Formula, System, Method, Result
gas-phase protolysis Rh(CH2CHCHCH2)Cp + HCl → Rh(CH2CHCHCH2)Cl + CpH, -, ωB97X-D3(BJ), interatomic distance R(Rh-Cl) of the newly created bond in the first product 2.24 Å; Mayer bond index for the Rh-Cl bond formed in the first product 0.85; charge on Rh in the first product from Hirshfeld population analysis 0.33 e; length of the newly formed H–C bond in the second product 1.11 Å; Mayer bond order (MBO) of the newly formed H–C bond in the second product 0.92
transition state of the gas-phase ligand metathesis of RhHCl2 with SiH4 yielding RhH2Cl and SiH3Cl, triplet path, ωB97X-D3(BJ), breaking Rh–Cl bond length 2.42 Å; breaking-bond Rh-Cl MBO 0.56; breaking Si–H bond length 1.70 Å; breaking-bond Si-H MBO 0.49; r(Rh–H) for the bond being formed 1.77 Å; Mayer bond order between the bond-forming Rh and H atoms 0.43
the product complex of the gas-phase ligand exchange RhCl(CO)2 + BBr3 → RhBr(CO)2 + BBr2Cl, singlet, ωB97X-D3(BJ), distance between the Rh and Cl atoms whose bond is broken in the reaction 4.51 Å; rhodium-chlorine bond order from Mayer analysis for the bond that the reaction breaks 0.00; distance between the B and Br atoms whose bond is broken in the reaction 2.10 Å; boron-bromine bond order from Mayer analysis for the bond that the reaction breaks 0.84; d(Rh–Br) for the bond formed by the reaction 2.48 Å; Rh-Br MBO (bond formed on reaction) 0.55
post-reaction complex of the silylation RhCl3 + Si2Cl6 → Rh(SiCl3)Cl2 + SiCl4 in the gas phase, singlet, ωB97X-D3(BJ), distance between the Rh and Cl atoms whose bond is broken in the reaction 2.49 Å; rhodium-chlorine bond order from Mayer analysis for the bond that the reaction breaks 0.39; length of the silicon–silicon bond that breaks during the reaction 4.05 Å; Mayer BO for the Si-Si bond that undergoes cleavage 0.00; d(Rh–Si) for the bond formed by the reaction 2.24 Å; Rh-Si MBO (bond formed on reaction) 1.01
encounter complex in the gas-phase protolytic reaction of RhCl2F with HF yielding RhClF2 and HCl, triplet, ωB97X-D3(BJ), distance between the Rh and Cl atoms whose bond is broken in the reaction 2.22 Å; rhodium-chlorine bond order from Mayer analysis for the bond that the reaction breaks 0.99; distance between the H and F atoms whose bond is broken in the reaction 0.94 Å; hydrogen-fluorine bond order from Mayer analysis for the bond that the reaction breaks 0.89; d(Rh–F) for the bond formed by the reaction 2.29 Å; Rh-F MBO (bond formed on reaction) 0.20